HSE06 on r²SCAN+rVV10 geometries run on free-standing (001) slab of polar orthorhombic (Pca21) Hf0.5Zr0.5O2 with 6 cation layers, polar axis c, Hf and Zr in alternate planes, with 1 × (O²⁻ added on the positive face and O²⁻ taken off on the negative face) per 26 Å² cell, faces named by its polarization as cut (remark: not checked against measurements; the film left that phase as it relaxed, and what it became depends on the search; rough, as the bare film leaves this phase) finished: energy change from the bare film (per pair of charges put on the faces, negative if favorable) = -0.350 eV
HSE06 on r²SCAN+rVV10 geometries run on free-standing (001) slab of polar orthorhombic (Pca21) HfO2 with 2 cation layers, polar c axis, 2 H2O adsorbed on each surface per 26 Å² cell, surfaces labeled by the as-cut polarization (remark: the same calculation in r2SCAN+rVV10 missed its lab check; the film left that phase as it relaxed, and what it became depends on the search; rough, as the bare film leaves this phase) finished: energy change from the bare film (per H2O taken up, negative if favorable) = -1.120 eV
r²SCAN on r²SCAN+rVV10 geometries run on free-standing (001) slab of polar orthorhombic (Pca21) ZrO2 with 6 cation layers, polar axis c, with 1 × (O added as a peroxide) on each face per 27 Å² cell, faces named by its polarization as cut (remark: not checked against measurements; the film left that phase as it relaxed, and what it became depends on the search; rough, as the bare film leaves this phase) finished: energy change from the bare film (per O added as a peroxide, taking up O2, negative if favorable) = -0.074 eV